Computed values

With PBE+rVV10L, we obtain for an ultrathin sheet of WTaS4 (space group Pmma) (1 layer thick) (remark: doubtful: it includes the strain energy of another functional's geometry) an energy of formation of -0.9 eV per atom. Calculations on CdI2-type HfSe2 with LDA yield an energy of formation of -1.3 eV per atom. With PET-MAD-S 1.6 (machine-learned potential), we obtain for 3R-MoSe2 (space group R3m) (remark: doubtful: it includes the strain energy of another functional's geometry) an energy of formation of -0.7 eV per atom. Experimentally, MoSe2 (P63/mmc) has a formation enthalpy of -234.4 kJ/mol, or -0.8098 eV/atom (298 K, fluorine combustion calorimetry). With PBE, we obtain for V2TiHfO8 (space group Immm) an energy of formation of -2.8 eV per atom.